First-principles data

wurtzite GaN (space group P63mc), Ga on N's site, charge +3, spin 1/2, about Cs symmetry, nucleus: Ga with 3 N at 1.89 Å, 3.38 Å from the atom with the most spin; HSE06 (remark: this charge is never the stable one; the isotropic part lacks core polarization); isotropic ⁶⁹Ga hyperfine coupling a 28.4 MHz; axial ⁶⁹Ga hyperfine coupling b (A∥ = a + 2b) 6.02 MHz